Calculated properties

Formula, Symmetry, Case, Method, Remark, Result, experiment
tetragonal BiOBr, P4/nmm, "+1.5% uniaxial strain along [100], other dimensions held", optB88-vdW, -, calculated smallest direct gap 2.174 eV, "unstrained BiOBr (P4/nmm): smallest direct gap = 3.0 eV (293 K, optical absorption)"
Bi₃SbTe₆, -, "two-dimensional structure, +1% biaxial strain in its plane", DFT (LDA), -, ionization potential 5.32 eV, -
rutile-type IrO₂, -, -, revPBE, -, density of states within about 0.2 eV of the Fermi level 0.483 states/eV per atom, -
ZnS, P6₃/mmc, -, DFT (LDA), doubtful: it includes the strain energy of another functional's geometry, energy relative to the P63mc structure 305.4 meV/atom, -
SnGeSi₆, R3m, at 3 GPa, GFN1-xTB (tight binding), without LO-TO splitting, top optical phonon 483 cm⁻¹, -
W₃GeO₈, Pmmm, -, PET-MAD-S 1.6 (machine-learned potential), without LO-TO splitting, top optical phonon 817 cm⁻¹, -
4H-SiC, P6₃mc, +1% biaxial strain in the (11-20) plane, DFT (LDA), -, mean electron mass 0.36 electron masses, "unstrained SiC (4H, P63mc): electron mass = 0.4 m_e (per valley with 3 valleys, used for Richardson constant on (0001))"
Ga2AlAs3, Imm2, +0.8% uniaxial strain along [010], DFT-PBE, without LO-TO splitting, top optical phonon 343 cm⁻¹, -